Calculated properties

With PBEsol, we obtain for Fe2Rh4SnPb (space group Cmmm, orthorhombic) an excess enthalpy over a mechanical mixture of I4/mmm FeRh2Sn and I4/mmm FeRh2Pb of 2.097 meV atom⁻¹, a VRH Poisson's ratio of 0.345, an isotropic aggregate VP of 4.913 km/s, a vt (polycrystal) of 2.389 km/s and a Debye temperature from elastic constants of 324.4 K.